We ran DFT-r2SCAN on V5GaC2 [Amm2] and found that its atomic volume is 11.8 Å3/atom.
We ran PBEsol+DMFT at 600 K with a fixed double counting on La12Co5In [Immm] and found that its share of the density of states projected onto magnetic ions at the poorer gap edge in dynamical mean-field theory (0 if there is no gap or a wide band sets it) is 0.00 %.
When Co3Ga2Ge [Cmmm] is calculated with DFT-r2SCAN, the atomic volume is 11.7 Å3/atom.
When the (111) V8MoCr2 surface [C2/m] is calculated with DFT-r2SCAN, the specific surface energy is 2.68 J/m².
We ran DFT-r2SCAN on the (331) BaSbO3 surface [Fm-3m] and found that its specific surface energy is 0.48 J/m².
We ran DFT-r2SCAN on Sr2Rh2Si [C2/c] and found that its ρ is 6.00 g cm⁻³, its E_compound − E_competing phases is 11 meV/atom, its cohesive energy (E_coh) is 4.46 eV/atom and its density of states at the Fermi level is 0.53 per eV per atom.
When the (0001) D019 Mg3Al surface is calculated with DFT-r2SCAN, the vacuum work function is 3.68 eV.
We ran a photovoltaic cell's simulation (drift-diffusion, with HSE06's gap and AMSET on r²SCAN+U's bands) on Cd2OS [Pna2_1] (light: lamp, lifetime: 1, gap: HSE06, bands: semilocal) and found that its photovoltaic efficiency η under lamplight is 26.551 %, its PV cell open circuit voltage under lamp irradiation is 0.74 V, its I_sc per watt of incident lamp light is 470 mA/W and its J–V curve fill factor under lamp irradiation is 76 %.
We ran DFT-r2SCAN on Mg4Se3S [R3m] and found that its enthalpy of formation is -1.50 eV/atom.
When Sc3ZnC [Imma] is calculated with DFT-r2SCAN, the calculated electronic band gap is 0.00 eV.
We ran DFT-PBEsol on CsCl-type TbZn and found that its ρ is 8.57 g cm⁻³, its E_compound − E_competing phases is -18 meV/atom and its density of states at the Fermi level is 1.29 per eV per atom.
We ran DFT-HSE06 on FeSbO4 [I41md] and found that its largest site-resolved magnetic moment is 4.04 μB, its magnetic polarization J is 0.00 T and its magnetic energy difference ΔE = E_other − E_FM (lowest-energy other order) is -94 meV per magnetic atom.
We ran DFT-r2SCAN on Sc4SiS2 [Pnma] (no spin) and found that its atomic volume is 19.4 Å3/atom.
We ran r²SCAN+rVV10 on the (111) Zn(OH)2 surface [P2_12_12_1] and found that its specific surface energy is 0.77 J/m².
When Ti3GeO8 [Cmmm] is calculated with the RPA on the bulk modulus (on r²SCAN's orbitals), the bulk modulus K calculated within the RPA is 236 GPa.
When Mg2BeN2 [I4/mmm] is calculated with DFT-r2SCAN, the atomic volume is 10.6 Å3/atom.